First-principles data

Ga on the Zr site (Ga_{Zr}) in Co2ZrSi2 [I4/mmm] (1/5 substitution) was studied in DFT (PBEsol), where its substitution energy equals 4.12 eV. Within HSE06 hybrid DFT, Hg on the Ga site (Hg_{Ga}) in GaAl2P2Sb [I-4m2] (1/5 substitution) is found to have a computed largest spacing between adjacent energy levels near the Fermi level of 1.596 eV and a computed energy of the lowest unoccupied state relative to the highest occupied state of 0.000 eV. Within r2SCAN meta-GGA, CuB2SnO6 [P-1] is found to have a maximum atom-resolved spin moment of 0.736 Bohr magnetons. A (100) slab of Ti2TaRu3 [Cmmm] (film thickness 8.7 Å) was studied in DFT (PBEsol), where its E_vac − EF equals 4.67 eV. HfZn3Al3 [R-3m] was studied in SevenNet-0 (machine-learned potential), where its Voigt–Reuss–Hill shear modulus equals 29.57 GPa, its Hill-averaged Young's modulus equals 78.93 GPa, its second-order elastic constant C11 equals 133.7 GPa, its second-order elastic constant C12 equals 65.12 GPa, its second-order elastic constant C13 equals 53.94 GPa and its second-order elastic constant C33 equals 108.5 GPa. Within r2SCAN meta-GGA, Sb2OSSe [C2/m] (remark: doubtful: it includes the strain energy of another functional's geometry) is found to have a formation energy from the elements of -0.69 eV/atom. Pt on the Cu site (Pt_{Cu}) (next to 2 Cu and 4 Zn) in Ba2Cu4Zn5 [C2/m] (doped with 25% platinum) was studied in HSE06 hybrid DFT, where its density of states N(E) averaged over approximately EF ± 0.4 eV equals 0.368 states/eV per atom. LaLuW3O12 [Cc] was studied in B1WC, where its median optical transition energy equals 9.535 eV. Ni on the Ir site (Ni_{Ir}) in IrCoPt [I4mm] (1/18 substitution) was studied in r2SCAN meta-GGA, where its substitution energy equals -0.19 eV. A (010) slab of SrBiO2Br [P21/m] (film thickness 6.4 Å) was studied in r²SCAN+D3(BJ)-ATM (remark: doubtful: the cell's symmetry or starting geometry may have kept it from a lower structure), where its surface energy per unit area equals 0.63 J/m². Within HSE06 hybrid DFT, a (100) slab of ScMnSi [P4/nmm] (film thickness 7.5 Å) is found to have a magnetization M of 1.01 Bohr magnetons per atom. Within DFT (PBEsol), Ir on the Si site (Ir_{Si}) in chalcopyrite ZnSiAs2 [I-42d] (1/8 substitution) (remark: doubtful) is found to have a substitution energy of 1.58 eV. Within DFT (PBEsol), the (10-10) surface of La2IrAg [R-3m] (12.1 Å film) (remark: doubtful: the cells may differ in a second way, such as a distortion that only some of them made, so their differences needn't come from the stated change) is found to have an E_vac − EF of 2.83 eV. A neutral Li interstitial in Hf2Pt2InSb [Fdd2] (24-atom cell) was studied in r2SCAN meta-GGA, where its largest atomic shift in the host crystal equals 0.088 angstrom. A (001) slab of PdAgF4 [P21/c] (film thickness 11.2 Å) was studied in r2SCAN meta-GGA, where its ionization energy equals 6.98 eV. The (100) surface of RuB [I41md] (8.5 Å film) was studied in r2SCAN meta-GGA, where its average nearest-neighbor distance equals 2.087 angstrom, its film thickness measured between the outermost atomic centers equals 7.008 angstrom and its minimum nearest-neighbour distance equals 1.996 angstrom. Within HSE06 hybrid DFT, a (100) slab of LaIrRhSnP [P4/nmm] (film thickness 4.1 Å) is found to have a computed energy band gap of 0.00 eV. The (001) surface of Ru2ZnO6 [P42/mnm] (9.1 Å film) was studied in HSE06 hybrid DFT (remark: doubtful: it includes the strain energy of another functional's geometry), where its surface energy per unit area equals 0.29 J/m². Within r2SCAN meta-GGA, a (11-20) slab of ordered Ba0.5Sr0.5Te [R3m] (film thickness 9.4 Å) is found to have an electron affinity of 2.17 eV. Within PET-OMAD-S (machine-learned potential), a (101) slab of BaY4In5 [P4/mmm] (film thickness 11.1 Å) is found to have a surface energy per unit area of 0.97 J/m². Within DD-RSH-CAM, Sb substituting for B in Mg3BN3 [P63/mmc] (1 in 6) is found to have a computed largest spacing between adjacent energy levels near the Fermi level of 2.981 eV and a computed energy of the lowest unoccupied state relative to the highest occupied state of 2.981 eV. A (100) slab of Ca2Au2Zn [P4/mbm] (film thickness 11.0 Å) was studied in sX-LDA (remark: doubtful: it includes the strain energy of another functional's geometry), where its surface energy per unit area equals 0.82 J/m². Within optPBE-vdW, a (010) slab of Ba2AlSiP [P21/m] (film thickness 13.0 Å) (remark: doubtful: it includes the strain energy of another functional's geometry) is found to have a surface energy per unit area of 0.80 J/m². Within HSE06 hybrid DFT, a (100)-oriented film of Pt4Ni4Ga (film thickness ~8 Å, plane indexed on the ordered lattice) (remark: doubtful) is found to have a magnetization M of 0.55 Bohr magnetons per atom. Within PET-OMAD-S (machine-learned potential), TiRhAs [P-62m] is found to have a Voigt–Reuss–Hill shear modulus of 67.61 GPa, a Hill-averaged Young's modulus of 180.5 GPa, a second-order elastic constant C11 of 271.2 GPa, a second-order elastic constant C12 of 140.1 GPa, a second-order elastic constant C13 of 143.0 GPa and a second-order elastic constant C33 of 247.6 GPa. Y4HfZrC6 [C2/m] was studied in PET-MAD-S 1.6 (machine-learned potential), where its Voigt–Reuss–Hill shear modulus equals 81.27 GPa, its Hill-averaged Young's modulus equals 203.0 GPa, its largest normal-mode wavenumber at the simulation cell's Brillouin-zone center equals 537.4 cm-1, its alloy formation enthalpy from the P-3m1 parent compounds Y2ZrC3 and Y2HfC3 equals -0.290 meV per atom, its Poisson's ratio (Hill) equals 0.249 and its polycrystalline longitudinal sound velocity equals 6.197 km/s. Within r²SCAN+D3(BJ)-ATM, CaBi2O4 [C2/m] is found to have a computed lowest direct band-gap energy E_dir of 2.497 eV. In substituting for Ag (14-fold site) in Ca2ScAg3 [P4/mmm] (1 in 12) was studied in r2SCAN meta-GGA, where its density of states N(E) averaged over approximately EF ± 0.4 eV equals 0.691 states/eV per atom. A neutral Sr self-interstitial (Sr_{i}) in SrTa2O6 [P4/mmm] (36-atom supercell, referenced to the pure elements) was studied in r2SCAN meta-GGA, where its formation enthalpy equals -2.62 eV. Within HISS, a (110) slab of HfNi8 [I4/mmm] (film thickness 10.7 Å) (remark: doubtful: it includes the strain energy of another functional's geometry) is found to have a surface energy per unit area of 1.25 J/m². A (11-20) slab of La4N2O [R-3m] (film thickness 3.6 Å) was studied in HSE06 hybrid DFT, where its density of states N(E) averaged over approximately EF ± 0.2 eV equals 0.905 states/eV per atom. Within DFT (PBEsol), a (010) slab of ZrTi2GeO8 [Cmm2] (film thickness 9.9 Å) is found to have an electron affinity of 6.01 eV.